First-principles data

Q: What does DFT-PBE give for an isolated sheet of CdZnCl4 (+2.4% in-plane biaxial strain)?
A: The ionization energy is 7.97 eV.

Task: estimate the HSE06@PBE result for an isolated sheet of bismuth(III) chloride (BiCl3) (+1.2% in-plane biaxial strain).
Answer: ionization energy 8.32 eV

Q: What does DFT-PBEsol give for an isolated sheet of SnPt2S2Te3Se (uniaxial Δa/a0 = -1.2%, with a the shortest lattice vector) (remark: doubtful)?
A: The ionization energy is 5.32 eV.

Task: estimate the HSE06@PBE result for a sheet of MoW2Te6.
Answer: ionization energy 4.84 eV

Task: estimate the DFT (LDA) result for an isolated sheet of MoSeTe (+2.4% in-plane biaxial strain) (remark: doubtful).
Answer: ionization energy 5.80 eV

Q: What does r2SCAN+D3(BJ)-ATM give for an isolated sheet of sodium hexachloroniobate(V) (NaNbCl6) (-3% in-plane biaxial strain)?
A: The ionization energy is 7.91 eV.

Task: estimate the LAK result for an isolated sheet of bismuth trisulfide (Bi2S3) (cell parameters taken from Bi2Se3).
Answer: ionization energy 6.91 eV

Q: What does DFT-PBE give for an isolated sheet of In3GaSe3S (+1.2% in-plane biaxial strain)?
A: The ionization energy is 5.94 eV.

Q: What does DFT-PBEsol give for an isolated sheet of BiSbS3?
A: The ionization energy is 6.26 eV.

Q: What does DFT-PBE give for a sheet of MoSTe (+1% uniaxial strain along a shortest lattice vector) (remark: doubtful)?
A: The ionization energy is 5.80 eV.

Task: estimate the DFT-PBEsol result for an isolated sheet of SnPtSe4 (+0.75% in-plane biaxial strain).
Answer: ionization energy 5.51 eV

Q: What does DFT (LDA) give for an isolated sheet of TaReSe4?
A: The ionization energy is 5.49 eV.

Q: What does PBE+D3(BJ) give for an isolated sheet of Sn3Se5S (+2% in-plane biaxial strain) (remark: doubtful)?
A: The ionization energy is 6.33 eV.

Q: What does DFT-PBE give for an isolated sheet of dithallium oxide (Tl2O) (+1.5% in-plane biaxial strain)?
A: The ionization energy is 4.68 eV.

Q: What does DFT-r2SCAN give for an isolated sheet of SnPtS4?
A: The ionization energy is 6.38 eV.

Q: What does HSE06@PBE give for a sheet of GeO?
A: The ionization energy is 6.34 eV.

Q: What does PBE+SOC give for an isolated sheet of germanium(II) telluride (GeTe)?
A: The ionization energy is 3.96 eV.

Task: estimate the r2SCAN+D4 result for a sheet of AlN.
Answer: ionization energy 5.55 eV

Task: estimate the HSE06@PBE result for an isolated sheet of InGaSSe (remark: doubtful).
Answer: ionization energy 6.40 eV

Q: What does DFT-r2SCAN give for an isolated sheet of gallium monotelluride (GaTe) (-0.75% in-plane biaxial strain)?
A: The ionization energy is 5.53 eV.

Task: estimate the DFT-PBE result for a sheet of GeBi2S2Te2.
Answer: ionization energy 5.06 eV

Q: What does DFT-PBEsol give for an isolated sheet of W2S3Se (uniaxial strain of +1% in the sheet plane, transverse to the shortest primitive vector, no Poisson relaxation) (remark: doubtful)?
A: The ionization energy is 5.39 eV.

Task: estimate the DFT (LDA) result for an isolated sheet of Bi2Se2Te.
Answer: ionization energy 6.07 eV

Q: What does DFT-PBE give for a sheet of GeInSbTe4 (on the lattice of GeBiSbTe4) (remark: doubtful)?
A: The ionization energy is 5.31 eV.